Simulation summary

Calculations on HfZrAs2 in P-6m2 with GGA-PBE yield a density of states within about 0.4 eV of the Fermi level of 0.344 states/eV per atom.